Computed values

formula; space group; functional; heat of formation [eV atom⁻¹]
orthorhombic VPS; Pmn2_1; r²SCAN; -0.75
orthorhombic K2Pt3S4; Fddd; r²SCAN; -0.83